* Y2PtCu (space group Fm-3m): mBEEF DOS near E$_{F}$ (about ±0.2 eV) 0.597 states/eV per atom, average v$_{F}$ 5.725 10⁵ m/s